DFT results

tetragonal ordered Hf0.5Ti0.5Ag5 (space group No. 139) (-0.5% uniaxial deformation along [001]) was studied in r2SCAN meta-GGA, where its cell length a equals 4.149 Å, its lattice parameter c equals 24.45 Å, its mass density equals 10.30 g/cm3, its average nearest-neighbor distance ⟨dNN⟩ equals 2.896 Å, its min. Ag–1NN distance equals 2.881 Å and its largest Ag–ligand distance in the first coordination shell equals 2.942 Å.